Formula & Space group & System & Method & Remark & Result \\
\hline
amorphous Si3N4 with 4.3 NH2 and 4.3 NH per 100 Å² of surface & - & reaction N-H* + HfCp2Me2 → N-Hf(C5H5)2Me* + CH4 (HfCp2Me2 = bis(cyclopentadienyl)dimethylhafnium) at a full inhibitor layer of butanal (bound by butanal → C4H8O*; 0.9 per nm²), 1.16 nm² of surface per supercell & r²SCAN+rVV10 & one patch of a glass that a learned potential made; the slab has a lower form & r‡(H–C) for the reacting atoms 1.41 Å; r‡(Hf–N) for the reacting atoms 2.34 Å; r‡(N–H) for the reacting atoms 1.27 Å; r‡(Hf–C) for the reacting atoms 2.66 Å \\
B3 Ni1 W3 & Cmcm & cell setting with a < b < c & r²SCAN & - & a-axis lattice constant 3.190 Å; cell parameter along the b axis 8.400 Å; unit-cell parameter c 10.729 Å \\
low-density a-InGaZnO4 (ρ = 4.75 g/cm³) & - & O atom (neighbours Zn at 1.82 Å (which has 3 O), In at 2.10 Å (5 O), In at 2.23 Å (5 O); 3.91 Å from the defect) at an O vacancy (charge 0; the missing O was bonded to 3 In and 1 Ga; nearest metals In at 2.0 Å, Ga at 2.0 Å, In at 2.2 Å, In at 2.5 Å and Zn at 3.5 Å) & LAK ΔSCF on r²SCAN geometries & not checked against measurements; a learned potential made the glass & XPS chemical shift ΔEb of the O 1s level relative to its mean in the defect-free film -1.04 eV \\
I* on Ni/Si-terminated NiSi(111) & - & - & r²SCAN+rVV10//rev-vdW-DF2 & the same calculation in rev-vdW-DF2 missed its lab check on binding energies & adsorption Gibbs free energy ΔG_ads(T, p) at T = 200 °C and p = 10 Pa, harmonic approximation -1.92 eV; adsorption Gibbs free energy ΔG_ads(T, p) at T = 300 °C and p = 10 Pa, harmonic approximation -1.72 eV; adsorption Gibbs free energy ΔG_ads(T, p) at T = 400 °C and p = 10 Pa, harmonic approximation -1.51 eV \\
BuNH2 adsorbed on Co(0001), with a full layer of H in fcc hollows & - & coverage 1.19 per nm², intact & r²SCAN+rVV10 & not checked against measurements & adsorption energy, defined as E(adsorbate/surface) − E(surface) − E(free adsorbate) -0.59 eV \\
SnO2 (P42/mnm) with Br on 3.12% of the O sites (1.7×10²¹ cm⁻³) & - & periodic array of neutral dopants, at the undoped r2SCAN lattice, site symmetry m, no spin-orbit coupling & HSE06 on r²SCAN geometries & not checked against measurements; another form is close in energy, and other methods may prefer it & number of conduction-band electrons per donor 1 \\
gaseous NbFCl2 & - & name: dichlorofluoroniobium & ωB97M-V//ωB97X-D3(BJ) & - & cation relaxation energy (E_relaxed − E_neutral geometry) -0.26 eV; ΔE for anion relaxation from the neutral equilibrium structure -0.43 eV \\
thermal ALD of Ir on Ir(111) from Ir(CH2CHCH2)3, then NH3, then H2 & - & doses: 10 Pa for 2 s then 100 Pa for 10 s then 100 Pa for 10 s, with 5 s purges & a mean-field microkinetic model on rev-vdW-DF2 (worse than guessing on published processes) & this model missed its lab check; the precursor already loosens a ligand as it lands; the model has no sink for the precursor's carbon, so any that stays limits growth; rests on which adsorbates are assumed to crowd each other; the precursor may go on decomposing, so the real window may end far lower; the film may be impure & bottom of the ALD process temperature window, scan of 50–400 °C 325 °C \\
180° domain wall of (010) orientation in HfO2 in its polar orthorhombic Pca2_1 structure & - & with the tetragonal pattern kept and the polar layers shifted by half a cell & r²SCAN+rVV10 & - & d_mean(Hf) inside a domain 2.143 Å; d_mean(Hf) at the domain wall 2.178 Å; mean bond length of Hf at the moving wall's transition state 2.127 Å \\
Ru(0001), with a quarter layer of O in hcp hollows (2×2) & - & etch step HF(g) → F (on 1 Ru) + H (on 1 O) (HF splitting its H-F bond, starting over Ru and O), periodic surface cell, 1.01 nm² in area & r²SCAN+rVV10 & - & TS Bader partial charge on the reacting Ru atom 0.21 e; TS Bader partial charge on the reacting O atom -1.09 e; TS Bader partial charge on the reacting F atom -0.70 e; TS Bader partial charge on the reacting H atom 0.67 e \\
gaseous ZrCp(NMe2)3 & - & name: (cyclopentadienyl)tris(dimethylamido)zirconium & binary-encounter-Bethe (BEB) theory on Hartree-Fock orbitals with an ωB97M-V threshold & not checked against measurements; Hartree-Fock's electronic state may differ from DFT's & Maxwell-averaged electron ionisation rate coefficient ⟨σv⟩ at Te = 2 eV 1.6e-15 m³/s; Maxwell-averaged electron ionisation rate coefficient ⟨σv⟩ at Te = 3 eV 1e-14 m³/s; Maxwell-averaged electron ionisation rate coefficient ⟨σv⟩ at Te = 5 eV 5.5e-14 m³/s; Maxwell-averaged electron ionisation rate coefficient ⟨σv⟩ at Te = 10 eV 2.7e-13 m³/s \\
H elimination from cyclo[CH2CHCHCHCHCH]* to give C6H6* and H* on the (111) facet of Ni & - & - & rev-vdW-DF2 & not checked against measurements & reaction energy at infinite separation of the adsorbed species -0.71 eV \\
Si(NH2)3–NHSi(OH)3 in aqueous solution & - & initial state, bond at the dash not yet attacked & B3LYP-D4/C-PCM & - & interatomic distance r(Si-N) for the bond to the departing group 1.739 Å \\
amorphous In-Ga oxide (In:Ga = 1:5) & - & Ga atom (neighbours O at 1.89, 1.89 and 1.89 Å; nearest metal Ga at 3.03 Å; 2.33 Å from the defect) with the most spin in its sphere at an O vacancy holding one H (charge 0; as H on metal; the missing O was bonded to 3 Ga; nearest metals Ga at 1.6 Å, Ga at 1.9 Å, Ga at 2.3 Å, Ga at 3.4 Å and Ga at 3.6 Å) & r²SCAN & a learned potential made the glass; this form is never the stable one in HSE06 & s contribution to the local spin moment in the PAW sphere 0.161 electrons; p-electron spin moment of the atom within its PAW sphere 0.127 electrons; d-orbital spin population in the atom's PAW sphere 0.003 electrons \\
the gas-phase reaction SiI3OCH3 → SiHI3 + HCHO & - & - & RPBE//PBE0-D3(BJ) & the same calculation in ωB97M-V missed its lab check on main-group barriers & activation enthalpy at 298 K (one step) 286.4 kJ mol⁻¹ \\
gaseous Co(CO)(NO)(NCMe) & - & name: (acetonitrile)(carbonyl)(nitrosyl)cobalt & ωB97M-V//ωB97X-D3(BJ) & spin-contaminated & cation relaxation energy (E_relaxed − E_neutral geometry) -0.30 eV \\
clean Si(111)-2×2 with adatoms & - & band of the bend of SiH bonded to four Si (2 modes per cell) at the reacting site after the step Si2H6(g) → Si2H5* + H* (at an adatom and the nearest rest atom (bare Si and bare Si)), computational cell 1.5 nm² in area & r²SCAN+rVV10 & the product may have lower forms & intensity-weighted band centre (harmonic) 575 cm⁻¹; harmonic frequency ω of the deuterated analog (D for H) 422 cm⁻¹ \\
the aqueous cleavage of the Si-N bond of Si(OH)3-NHSiH3 (a cluster model of silicon nitride) by water (helped by H3PO4) & - & 3 further explicit waters, etchant at 1 mol/L, associative path & B3LYP-D4/C-PCM & this method missed its lab check; ωB97M-V's Si-N barriers are far below those from measured etch rates & Gibbs free energy increase at 25 °C between the two points that define the ωB97M-V barrier 37.7 kJ mol⁻¹ \\
quartz (silicon(IV) oxide) & P3_221 & interstitial N (N_i), charge +1, atom: Si with 3 O at 1.58 to 1.59 Å and 1 N at 1.88 Å, 1.9 Å from the defect & HSE06 ΔSCF on r²SCAN geometries & such values missed their lab check; the frozen core may make Si's shifts 10 to 20% too large & binding-energy shift of the Si 2p photoemission peak from its position in the defect-free material 1.40 eV \\
monoclinic (P21/c) ZrO2 with C on 12.5% of the cation sites & - & stress-free, one quasi-random Zr28C4O64 cell & r²SCAN+rVV10 & not checked against measurements & calculated VBM–CBM gap (counting any defect levels) 3.17 eV \\
4H-SiC & P63mc & vacancy of C next to a vacancy of Si, 4H polytype, charge 0, spin 1, on the hexagonal site of Si and the quasi-cubic site of C, about Cs symmetry, nucleus: Si with 4 C at 1.83 to 1.91 Å, 1.83 Å from the atom with the most spin, mean of 2 alike, the highest in isotropic coupling's size of 3 such & r²SCAN on HSE06 geometries & the ground state is unsure & local spin population from Voronoi analysis 0.004 electrons \\
rutile germanium(IV) oxide & P4_2/mnm & Al substituting for Ge (Al_Ge), 1E20 defects/cc, defect charge -1, free-carrier scattering off & HSE06 (partly with r²SCAN force constants) + T-matrix and Boltzmann transport & the same calculation in r2SCAN missed its lab check on dopants that give free carriers; the defect's scattering is probably a little low & average phonon-defect scattering rate at 1.5 THz 0.081 ns⁻¹; average phonon-defect scattering rate at 2 THz 0.23 ns⁻¹; average phonon-defect scattering rate at 3 THz 1.1 ns⁻¹; average phonon-defect scattering rate at 4 THz 4.2 ns⁻¹; average phonon-defect scattering rate at 6 THz 40 ns⁻¹; average phonon-defect scattering rate at 8 THz 64 ns⁻¹ \\
Ge (germanium) & - & Ni on a lattice site (Ni_Ge), total spin moment of 1 μB in the -1 charge state and 2 μB in the -2 charge state & HISS & the spin is unsure; from an extrapolated curve; such barriers missed their lab check, and real ones can be far lower & hole capture barrier Eb (classical, CCD, initial charge state q = -2) 0.49 eV \\
W(110) with its terrace covered by 0.9 F per nm² & - & etch step *W + *F → WF(g) (the W is an adatom, and takes F from the terrace), periodic surface cell, 1.13 nm² in area & r²SCAN+rVV10 & not checked against measurements; the open-shell product is less sure & E_rxn to the isolated products 6.56 eV; E_des (from the most stable adsorbed form found) 7.23 eV \\